DFT results

Q: What does GGA-PBEsol give for the (111) face of Ru in #225 (8.7-Å-thick slab)?
A: The WF is 5.05 eV.
Experiment gives Ru (P63/mmc) a work function of 4.5 eV.

Task: estimate the r²SCAN result for a neutral Pt vacancy (5-fold site) in MoPt2Si3 in Pmc21 (24-atom cell).
Answer: D(E) averaged from about 0.4 eV below to about 0.4 eV above E$_F$ 0.195 states/eV per atom

Q: What does GGA-PBEsol give for a (10-10) film of ZrN (about 8 Å thick, with As for the outermost N)?
A: The avg. NN distance r$_{NN}$ is 2.342 angstrom, the vertical distance between the top and bottom atoms is 8.912 angstrom and the separation between a replacement atom and the closest atom in the rest of the thin film is 2.760 angstrom.

Task: estimate the GGA-PBE result for the (0001) face of Mn-Sn compound Mn$_3$Sn in #194 (4.3-Å-thick slab).
Answer: avg. NN distance r$_{NN}$ 2.658 angstrom, separation of the film's two opposite outermost atomic planes 2.955 angstrom and shortest interatomic distance d$_{min}$ 2.624 angstrom

Q: What does DFT-LDA give for CdPb$_4$STe$_4$ in #160?
A: The calculated minimum direct band gap is 0.601 eV.

Task: estimate the GGA-PBE result for a neutral vacant gallium site (VGa) (site 2 of 3) in indium gallium nitride InGaN$_2$ in #8 (36-atom supercell, referenced to the pure elements).
Answer: E$_f$ 6.80 eV

Task: estimate the SevenNet-l3i5 (machine-learned potential) result for Si$_2$GeO$_6$ in #21.
Answer: average volume per atom 14.9 Å³ per atom

Task: estimate the PBE+D4 result for the (110) surface of AlN in Fm-3m (10.1 Å film).
Answer: conduction band minimum below the vacuum level 3.58 eV
In experiments on AlN (wurtzite, P63mc), the electron affinity is 1.9 eV (298 K).

Task: estimate the optB88-vdW result for the (010) face of scandium indium aluminum nitride Sc$_2$In$_2$AlN$_5$ in #44 (9.1-Å-thick slab).
Answer: IP 4.48 eV

Task: estimate the LAK result for the (001) surface of monoclinic HfO2 in P21/c (7.8 Å film).
Answer: IP 7.63 eV

Q: What does GGA-PBE give for the (11$\bar{2}$0) face of gamma-MoC (8.8-Å-thick slab)?
A: The surface energy is 3.35 J m⁻².

Q: What does GGA-PBE give for a scandium atom occupying a bismuth lattice site (ScBi) in lutetium bismuth aluminum oxide LuBiAl$_2$O$_6$ in #146 (sublattice concentration 1/4)?
A: The ΔE$_{sub}$ is -5.50 eV.

Q: What does r²SCAN give for the La-Sc compound LaSc in #123?
A: The D(E) averaged from about 0.4 eV below to about 0.4 eV above E$_F$ is 1.227 states/eV per atom.

Task: estimate the r²SCAN result for the (11$\bar{2}$0) face of calcium silver arsenide CaAgAs in #194 (4.4-Å-thick slab).
Answer: avg. NN distance r$_{NN}$ 2.731 angstrom, separation of the film's two opposite outermost atomic planes 2.530 angstrom and shortest interatomic distance d$_{min}$ 2.604 angstrom

Q: What does r²SCAN+rVV10 give for an iodine atom occupying a selenium lattice site (ISe) (site 2 of 4) in niobium tungsten selenide NbW$_3$Se$_8$ in #187 (sublattice concentration 1/24)?
A: The D(E) averaged from about 0.4 eV below to about 0.4 eV above E$_F$ is 0.274 states/eV per atom.

Task: estimate the GGA-PBE result for Si in Cmcm.
Answer: unit-cell parameter a 3.859 angstrom, unit-cell edge length b 6.673 angstrom, unit cell dimension c 6.370 angstrom, volumetric mass density 2.274 g/cc, avg. NN distance r$_{NN}$ 2.366 angstrom and average distance between Si and its 4 nearest neighbours 2.370 angstrom
In experiments on Si (diamond, Fd-3m), the density is 2.32 g/cm³ (293 K).